Compound & Symmetry & System & Functional & Remark & Result \\
\hline
triclinic Ag$_2$PAsO$_6$ & #2 & - & PBEsol & doubtful & orientationally averaged electronic relative permittivity ε$_r$,∞ 4.635; orientationally averaged refractive index in the long-wavelength limit 2.153 \\
AlGa3O4 & C2 & - & EV93 & - & orientationally averaged electronic relative permittivity ε$_r$,∞ 4.329; orientationally averaged refractive index in the long-wavelength limit 2.081 \\
rhombohedral FrKBr$_2$ & #166 & - & r2SCAN & - & orientationally averaged electronic relative permittivity ε$_r$,∞ 2.527; orientationally averaged refractive index in the long-wavelength limit 1.590; birefringence Δn (n$_e$ − n$_o$) 0.012 \\
monoclinic Na$_2$ZnSnSe$_2$S$_2$ & #5 & - & PBEsol & doubtful & orientationally averaged electronic relative permittivity ε$_r$,∞ 5.308; orientationally averaged refractive index in the long-wavelength limit 2.304 \\
orthorhombic Ca$_2$Y$_2$AgAuTe$_6$ & #38 & under biaxial strain of -2% in the (001) plane & r2SCAN & doubtful & orientationally averaged electronic relative permittivity ε$_r$,∞ 9.213; orientationally averaged refractive index in the long-wavelength limit 3.035 \\
monoclinic TlRb$_{2}$CO$_{3}$F & P2$_{1}$/m & - & PBEsol & - & orientationally averaged electronic relative permittivity ε$_r$,∞ 2.988; orientationally averaged refractive index in the long-wavelength limit 1.728 \\
CaSnSe3 & Pnma & - & r2SCAN+D3(BJ) & doubtful & orientationally averaged electronic relative permittivity ε$_r$,∞ 11.39; orientationally averaged refractive index in the long-wavelength limit 3.375 \\
rhombohedral Cd$_2$YBiO$_6$ & #146 & - & PBEsol & doubtful & orientationally averaged electronic relative permittivity ε$_r$,∞ 5.454; orientationally averaged refractive index in the long-wavelength limit 2.335 \\
tetragonal ZnInAlSe$_4$ & #82 & - & PBEsol & - & orientationally averaged electronic relative permittivity ε$_r$,∞ 7.323; orientationally averaged refractive index in the long-wavelength limit 2.706 \\
CaP2N4 & Cc & - & r2SCAN & - & orientationally averaged electronic relative permittivity ε$_r$,∞ 4.168; orientationally averaged refractive index in the long-wavelength limit 2.042 \\
tetragonal LiCd$_2$AlSe$_4$ & #82 & at 2 gigapascals & HLE16 & - & orientationally averaged electronic relative permittivity ε$_r$,∞ 4.576; orientationally averaged refractive index in the long-wavelength limit 2.139; birefringence Δn (n$_e$ − n$_o$) -0.029 \\
monoclinic NaLiZnPbSe$_4$ & #7 & - & r2SCAN & doubtful & orientationally averaged electronic relative permittivity ε$_r$,∞ 6.293; orientationally averaged refractive index in the long-wavelength limit 2.509 \\
rhombohedral Ba$_3$Lu$_4$O$_9$ & #155 & under biaxial strain of +2% in the (0001) plane & r2SCAN+D3(BJ) & - & orientationally averaged electronic relative permittivity ε$_r$,∞ 3.994; orientationally averaged refractive index in the long-wavelength limit 1.998; birefringence Δn (n$_e$ − n$_o$) 0.028 \\
AgHgPS4 & Pc & - & PBEsol & - & orientationally averaged electronic relative permittivity ε$_r$,∞ 7.897; orientationally averaged refractive index in the long-wavelength limit 2.810 \\
rhombohedral CaAl$_4$As$_4$Se & #160 & - & r2SCAN+D3(BJ) & - & orientationally averaged electronic relative permittivity ε$_r$,∞ 7.487; orientationally averaged refractive index in the long-wavelength limit 2.736 \\
rhombohedral ordered ZnAl$_{0.5}$Ga$_{1.5}$O$_4$ & #166 & - & PBEsol & - & orientationally averaged electronic relative permittivity ε$_r$,∞ 4.047; orientationally averaged refractive index in the long-wavelength limit 2.012; birefringence Δn (n$_e$ − n$_o$) -0.022 \\
monoclinic K$_2$ZnPbO$_4$ & #10 & - & PBEsol & doubtful & orientationally averaged electronic relative permittivity ε$_r$,∞ 4.435; orientationally averaged refractive index in the long-wavelength limit 2.106 \\
Li2CaMgCl6 & R3 & - & EV93 & - & orientationally averaged electronic relative permittivity ε$_r$,∞ 2.744; orientationally averaged refractive index in the long-wavelength limit 1.656; birefringence Δn (n$_e$ − n$_o$) 0.001 \\
cubic ordered Ba$_{0.25}$Sr$_{0.75}$O & #221 & - & r2SCAN+D3(BJ)-ATM & - & orientationally averaged electronic relative permittivity ε$_r$,∞ 3.625; orientationally averaged refractive index in the long-wavelength limit 1.904; birefringence Δn (n$_e$ − n$_o$) 0.000 \\
Sr2OIBr & Ima2 & - & r2SCAN & - & orientationally averaged electronic relative permittivity ε$_r$,∞ 3.385; orientationally averaged refractive index in the long-wavelength limit 1.840 \\
orthorhombic ordered Ba$_{0.5}$Sr$_{0.5}$MgSe$_{0.5}$S$_{1.5}$ & #25 & - & r2SCAN+D3(BJ) & - & orientationally averaged electronic relative permittivity ε$_r$,∞ 4.706; orientationally averaged refractive index in the long-wavelength limit 2.169 \\
orthorhombic Sr$_3$TaN$_3$ & #63 & with the lattice vectors of Ca$_3$TaN$_3$ & PBEsol & doubtful & orientationally averaged electronic relative permittivity ε$_r$,∞ 7.862; orientationally averaged refractive index in the long-wavelength limit 2.804 \\
Cs2Pb2Br3Cl3 & Cm & - & PBEsol & - & orientationally averaged electronic relative permittivity ε$_r$,∞ 3.917; orientationally averaged refractive index in the long-wavelength limit 1.979 \\
monoclinic CdIn$_2$SiAsP$_3$ & #8 & - & PBEsol & doubtful & orientationally averaged electronic relative permittivity ε$_r$,∞ 11.88; orientationally averaged refractive index in the long-wavelength limit 3.447 \\
orthorhombic BrI$_{2}$LiNa$_{2}$ & Cmcm & - & r2SCAN+D3(BJ) & - & orientationally averaged electronic relative permittivity ε$_r$,∞ 3.192; orientationally averaged refractive index in the long-wavelength limit 1.787 \\
triclinic ordered Al$_{0.75}$Ga$_{0.25}$O & #1 & ε_[001] = +1.2%, uniaxial & r2SCAN+D3(BJ) & - & orientationally averaged electronic relative permittivity ε$_r$,∞ 3.899; orientationally averaged refractive index in the long-wavelength limit 1.975 \\
tetragonal BaCa$_2$PSb & #99 & - & r2SCAN & - & orientationally averaged electronic relative permittivity ε$_r$,∞ 6.195; orientationally averaged refractive index in the long-wavelength limit 2.489 \\
hexagonal RbBrF$_2$ & #194 & - & PBEsol & - & orientationally averaged electronic relative permittivity ε$_r$,∞ 2.178; orientationally averaged refractive index in the long-wavelength limit 1.476; birefringence Δn (n$_e$ − n$_o$) 0.201 \\
tetragonal YNbO$_4$ & #141 & +4.5% shear deformation between [100] and [001] & r2SCAN+D3(BJ)-ATM & - & orientationally averaged electronic relative permittivity ε$_r$,∞ 3.770; orientationally averaged refractive index in the long-wavelength limit 1.942 \\
rhombohedral CdGeBr$_6$ & #148 & with the lattice vectors of CdSiBr$_6$ & r2SCAN & doubtful & orientationally averaged electronic relative permittivity ε$_r$,∞ 5.612; orientationally averaged refractive index in the long-wavelength limit 2.369 \\
Ac2AlInTe4 & Pm & - & r2SCAN & - & orientationally averaged electronic relative permittivity ε$_r$,∞ 12.09; orientationally averaged refractive index in the long-wavelength limit 3.477 \\
orthorhombic ordered Ga$_{0.75}$Al$_{0.25}$P$_{0.5}$As$_{0.5}$ & #25 & at 0.5 gigapascals & PBEsol & doubtful & orientationally averaged electronic relative permittivity ε$_r$,∞ 11.07; orientationally averaged refractive index in the long-wavelength limit 3.327 \\